Computed values

monoclinic HfO2, N_O–Ta_Hf, charge -1, spin 1/2, on the O site with 4 Hf at a mean 2.20 Å, about C1 symmetry, nucleus: Hf with 7 O at 2.05 to 2.24 Å, 3.44 Å from the atom with the most spin / PBEsol on HSE06 geometries / Voronoi atomic spin population ρ: 0.018 electrons